DFT results

DFT-r2SCAN gives La₄RuCuI₂ (R3̄m) a ΔEf of -0.78 eV per atom.